Computed values

We ran WC+SOC on Au$_2$Cu (space group #139) and found that its density of states within about 0.2 eV of the Fermi level is 0.278 states/eV per atom and its mean Fermi velocity is 10.15 10⁵ m/s. We ran MACE-MPA-0 (machine-learned potential) on Zn$_6$ZrO$_8$ (space group #225) and found that its shear modulus (Hill average) is 43.99 GPa, its Young's modulus (Hill average) is 119.1 GPa, its elastic constant C11 is 168.7 GPa, its elastic constant C12 is 118.6 GPa, its elastic constant C44 is 64.08 GPa and its Poisson's ratio (Hill average) is 0.353. We ran DFT-r2SCAN on WTi$_5$ (space group #12) and found that its volume is 16.9 Å³/atom. We ran HISS on FrNa$_2$TaO$_4$ (space group #121) and found that its lowest optical phonon at the zone centre (negative if imaginary) is 74.88 cm⁻¹. When ScNb$_2$Al$_4$ (space group #139) is calculated with DFT-PBEsol, the bulk modulus is 122 GPa. We ran DFT-PBEsol on Sr$_3$Se$_2$Te (space group #164) (on the lattice of Ba3Se2Te) and found that its calculated smallest direct gap is 1.907 eV. When La$_5$Ta$_2$O$_{12}$ (space group #12) is calculated with DFT-PBEsol (remark: doubtful: a missing or small moment may come from starting with too little spin, or none), the density of states within about 0.4 eV of the Fermi level is 0.091 states/eV per atom. We ran DFT-PBEsol on Y$_2$PdN$_2$ (space group #139) and found that its density is 7.054 g/cm³, its mean distance to the nearest neighbour is 2.158 Å, its lattice constant a is 3.411 Å, its lattice constant c is 12.64 Å and its mean distance from the Pd site to its 2 nearest neighbours is 2.078 Å.